{"compound": "TlOH", "space_group": "R-3m, no. 166", "method": "HSE06", "calculated VBM–CBM gap [eV]": 2.12}
{"compound": "PTeO3F3", "space_group": "P41", "method": "DD-r2SCANH with spin-orbit coupling", "calculated VBM–CBM gap [eV]": 8.82}
{"compound": "AcHCl2", "space_group": "P63/mmc", "method": "DD-r2SCANH with spin-orbit coupling", "calculated VBM–CBM gap [eV]": 7.43}
{"compound": "BiAuBa2", "space_group": "I4/mmm, no. 139", "method": "HSE06", "calculated VBM–CBM gap [eV]": 0.27}
{"compound": "KCr5Te4Se4", "space_group": "C2/m", "method": "r2SCAN", "calculated VBM–CBM gap [eV]": 0.00}
{"compound": "AlScHg2F6", "space_group": "Fm-3m, no. 225", "method": "DD-r2SCANH with spin-orbit coupling", "calculated VBM–CBM gap [eV]": 2.26}
{"compound": "RbNaO", "space_group": "Cmcm", "method": "DD-r2SCANH with spin-orbit coupling", "calculated VBM–CBM gap [eV]": 3.93}
{"compound": "NiRbO2", "space_group": "C2/m, no. 12", "method": "r2SCAN", "calculated VBM–CBM gap [eV]": 0.78}
{"compound": "AgMn2FeSe4", "space_group": "I-42m", "method": "HSE06", "calculated VBM–CBM gap [eV]": 1.62}
{"compound": "Cu2Ca5N6", "space_group": "I4/mmm, no. 139", "method": "r2SCAN", "calculated VBM–CBM gap [eV]": 0.00}
{"compound": "TcNiO3", "space_group": "R3c, no. 161", "method": "r2SCAN+rVV10", "calculated VBM–CBM gap [eV]": 1.42}
{"compound": "TlTe", "space_group": "I4/mcm", "method": "HSE06", "calculated VBM–CBM gap [eV]": 0.00}
{"compound": "V2O5", "space_group": "C2/m", "method": "DD-r2SCANH", "calculated VBM–CBM gap [eV]": 4.40, "experiment": "V2O5 (Pmmn): band gap 2.1 eV"}
{"compound": "Ga2S3", "space_group": "R3m, no. 160", "method": "DD-r2SCANH with spin-orbit coupling", "calculated VBM–CBM gap [eV]": 3.06, "experiment": "Ga2S3 (Cc): band gap 2.8 eV"}
{"compound": "InCdKSb2", "space_group": "I-4m2, no. 119", "method": "HSE06", "calculated VBM–CBM gap [eV]": 0.00}
{"compound": "AlMgRbF6", "space_group": "Imma, no. 74", "method": "HSE06", "calculated VBM–CBM gap [eV]": 8.91}
{"compound": "Sn2B2O3Te2", "space_group": "P3, no. 143", "method": "HSE06", "calculated VBM–CBM gap [eV]": 0.59}
{"compound": "Li2SnBr6", "space_group": "R-3", "method": "DD-r2SCANH with spin-orbit coupling", "calculated VBM–CBM gap [eV]": 4.13}
{"compound": "TaHfTeI7", "space_group": "P2, no. 3", "method": "HSE06", "calculated VBM–CBM gap [eV]": 0.56}
{"compound": "Re3O8", "space_group": "Cmmm, no. 65", "method": "PBE", "calculated VBM–CBM gap [eV]": 0.00}
{"compound": "Nb3As7", "space_group": "Im-3m", "method": "r2SCAN", "calculated VBM–CBM gap [eV]": 0.00}
{"compound": "Tl2SnS3", "space_group": "C2/m", "method": "HSE06", "calculated VBM–CBM gap [eV]": 1.56, "experiment": "band gap 1.44 eV (monoclinic)"}
{"compound": "Rh2ScSi2", "space_group": "I4/mmm, no. 139", "method": "r2SCAN", "calculated VBM–CBM gap [eV]": 0.00}
{"compound": "ReHg3O6", "space_group": "P-1, no. 2", "method": "r2SCAN+rVV10", "calculated VBM–CBM gap [eV]": 1.14}
{"compound": "Ba4CoO5", "space_group": "Immm", "method": "r2SCAN", "calculated VBM–CBM gap [eV]": 0.00}
{"compound": "MnO3H3", "space_group": "P3, no. 143", "method": "r2SCAN+rVV10", "calculated VBM–CBM gap [eV]": 0.00}
{"compound": "Tl2AgTaS4", "space_group": "Fddd", "method": "HSE06", "calculated VBM–CBM gap [eV]": 2.67}
{"compound": "NbCrF6", "space_group": "I4/mmm, no. 139", "method": "PBE+U", "calculated VBM–CBM gap [eV]": 0.46}
{"compound": "K3Na2LiTeO6", "space_group": "Cc", "method": "r2SCANh", "calculated VBM–CBM gap [eV]": 4.03}
{"compound": "Cu4BS3", "space_group": "R-3, no. 148", "method": "HSE06", "calculated VBM–CBM gap [eV]": 1.83}
{"compound": "gamma-CuBr", "space_group": "F-43m", "method": "r2SCANh", "calculated VBM–CBM gap [eV]": 1.79, "experiment": "band gap 2.94 eV (298 K)"}
{"compound": "HgTlSbTe3", "space_group": "Cmcm, no. 63", "method": "HSE06", "calculated VBM–CBM gap [eV]": 0.40}